Calculated properties

amorphous HfO2 surface bearing 6.7 OH groups per nm², reaction [C2H2N3]* + HfCl4 → Cl* + [C2H2N3]HfCl3* at a full inhibitor layer of 1,2,4-triazole (bound by triazole + OH* → C2H2N3* + H2O; 4.2 per nm²), cell footprint 1.19 nm², gas pressure set to 10 Pa; transition-state theory on HSE06-D3(BJ)//r2SCAN+rVV10 (remark: not checked against measurements; from a constrained structure, not a true saddle; one patch of a glass that a learned potential made; with estimated vibrations); Arrhenius activation energy at 250 °C, relative to the adsorbed state 0.35 eV; log10 of the rate constant from the adsorbed state in s⁻¹ at 250 °C 9.7; lg(k_rev/s⁻¹), T = 250 °C 9.0; base-10 logarithm of the per-site forward rate in s⁻¹ at 250 °C, assuming no reverse reaction 4.1
pristine TiN(100), reaction RuCpEt(CO)2 → Ru(C5H5)(CO)2* + Et* (RuCpEt(CO)2 = dicarbonyl(cyclopentadienyl)(ethyl)ruthenium), cell footprint 1.16 nm², gas pressure set to 10 Pa; transition-state theory on rev-vdW-DF2//r2SCAN+rVV10 (remark: this method missed its lab check on sticking probabilities; a structure isn't fully relaxed); Arrhenius activation energy at 250 °C, relative to the adsorbed state 1.23 eV; log10 of the rate constant from the adsorbed state in s⁻¹ at 250 °C 3.4; lg(k_rev/s⁻¹), T = 250 °C -2.6; log10 of the reaction probability per surface collision at 250 °C -4.0
bare Ru(0001) slab, reaction C4H7O2* + H2 → nPrCOOH + H* at a full inhibitor layer of butanoic acid (bound by nPrCOOH → C4H7O2* + ½ H2; 6.3 per nm²), cell footprint 1.57 nm², gas pressure set to 10 Pa; transition-state theory on optB88-vdW//r2SCAN+rVV10 (remark: r2SCAN+rVV10 missed its lab check on layers' densities and losses); Arrhenius activation energy at 250 °C, relative to the adsorbed state 0.86 eV; log10 of the rate constant from the adsorbed state in s⁻¹ at 250 °C 4.6; lg(k_rev/s⁻¹), T = 250 °C 11.1; Arrhenius activation energy of the gaseous product's desorption step, 250 °C 1.17 eV; log10 of the rate coefficient for desorption of the gaseous product in s⁻¹ at 250 °C 9.1; log10 of the reaction probability per surface collision at 250 °C -11.0
amorphous Al2O3 at an OH density of 7.2 per nm² with adsorbed Ru(chd)(CO)2*, formed by loss of CO from Ru(chd)(CO)3, reaction Ru(chd)(CO)2* + H2 → Ru(chd)(CO)2(H2) (which leaves the surface), cell footprint 1.11 nm², gas pressure set to 10 Pa; transition-state theory on rev-vdW-DF2//r2SCAN+rVV10 (remark: not checked against measurements; one patch of a glass that a learned potential made; the saddle may be that of another motion; the slab has a lower form); Arrhenius activation energy at 250 °C, relative to the adsorbed state 0.67 eV; log10 of the rate constant from the adsorbed state in s⁻¹ at 250 °C 6.0; lg(k_rev/s⁻¹), T = 250 °C 8.9; log10 of the reaction probability per surface collision at 250 °C -7.2